monoclinic Ti3 W5 in C2/m, no. 12, neutral titanium antisite on the tungsten site (next to 2 Ti and 6 W), 24-site supercell
functional: r²SCAN
mean outward relaxation of the nearest neighbours around the defect: 0.027 Å
maximum atomic displacement in the host lattice: 0.083 Å

orthorhombic S3 Se1 Sn1 Zr1 in Imm2, no. 44, neutral sulfur antisite on the selenium site, supercell size: 24 atoms, reference: pure elements
functional: optB86b-vdW
remark: doubtful: it includes the strain energy of another functional's geometry
defect formation energy: -0.45 eV

AlNbO4 in P2, F substituting for O (site 4 of 6), 1 in 24
functional: r²SCAN
remark: doubtful: differences from other cells or methods may come from unequal k-meshes, smearings or other settings
maximum local spin moment: 0.370 μB

cubic P12 Ru4 Th1 in Im-3, no. 204
functional: SCAN
computed maximum bandgap in the neighbourhood of the Fermi energy: 0.273 eV
computed HOMO-LUMO gap: 0.273 eV

monoclinic Au1 Cl4 K1 in P2_1/c, no. 14, (001) surface, slab thickness = 18.1 Å
functional: HSE03
remark: doubtful: it includes the strain energy of another functional's geometry
γ_surf: 0.09 J/m^2

Cl1 Ni1 O3 Sr2, film, in (100) orientation,, thickness ≈ 8 Å, V substituted for the outermost Ni
functional: GGA-PBEsol
conduction band minimum below the vacuum level: 3.21 eV

trigonal Cd3 Mg3 Se4 Te2 in P3m1, no. 156, neutral magnesium antisite on the selenium site (site 2 of 4), 48-site supercell
functional: TASK
remark: doubtful: the moment doesn't fit the electron count, so bands are partly filled on this k-mesh
computed maximum bandgap in the neighbourhood of the Fermi energy: 1.051 eV
computed HOMO-LUMO gap: 0.000 eV

Ag3CuAl2 in P4mm, (110) surface, 10.7 Å film
functional: HSE06
computed electronic band gap: 0.00 eV

trigonal Li1 Na1 O2 Zn1 in P3m1, no. 156, potassium-for-sodium substitution, 1 of 9 replaced
functional: evGW0@r²SCAN
computed maximum bandgap in the neighbourhood of the Fermi energy: 3.739 eV
computed HOMO-LUMO gap: 3.739 eV

tetragonal Ag2 Br1 Cl3 Cs3 I1 in I-4m2, no. 119
functional: GGA-PBEsol
atomic volume: 37.3 A^3/atom

tetragonal Ga3 S4 Tl1 in I422, no. 97
functional: LDA
atomic volume: 20.7 A^3/atom

trigonal C3 N4 Nb4 Ta3 in P3m1, no. 156
functional: GGA-PBEsol
enthalpy of formation: -0.92 eV per atom